DFT results

Ru₅Y₂GeSi₂ (P4/mbm) / r2SCAN meta-GGA / V_zz(Y): -9.57 ×10²¹ V/m² / η of the EFG at Y: 0.95 / V_zz(Ge): 8.50 ×10²¹ V/m² / η of the EFG at Ge: 0.00 / absolute value of eQV_zz/h at the germanium nucleus: 40.3 MHz / highest pure quadrupole resonance frequency of germanium: 6.71 MHz
NbPdP2 (Pnma) / r2SCAN meta-GGA / average atomic basin volume of niobium from Bader analysis: 12.5 Å³ / average atomic basin volume of palladium from Bader analysis: 15.3 Å³ / average atomic basin volume of phosphorus from Bader analysis: 16.1 Å³